WC predicts that trigonal ordered InSe0.75S0.25 (P3m1, #156) has a conduction-band effective mass of 0.08 m_0. PBEsol gives trigonal Sn2PbS3 (P-3m1, #164) a formation energy from the elements of -0.49 eV/atom.